Calculations on the band of the symmetric N-H stretch of weakly hydrogen-bonded NH2 bonded to Hf and Si (one mode per cell) at the reacting site after the step N-H* + HfCl4 → N-HfCl3* + HCl on (101) surface of α-cristobalite SiO2 with 4.9 NH2 groups per nm² (1.6 nm² cell) with rev-vdW-DF2 (remark: not checked against measurements; one of several forms of this termination; the product may have lower forms) yield an IR intensity per cell with the field normal to the surface of 0.3 km/mol. Calculations on the band of the scissor of GeH2 bonded to two Ge (mixed with the scissor of GeH2 bonded to Ge; one mode per cell) at the reacting site after the step Ge2H6(g) → Ge2H5* + H* (at the two atoms of one dimer (bare Ge and bare Ge)) on clean 2×1-reconstructed Si(001) surface (2.4 nm² cell) with r2SCAN+rVV10 (remark: not checked against measurements; the product may have lower forms) yield an IR intensity per cell with the field normal to the surface of 42 km/mol.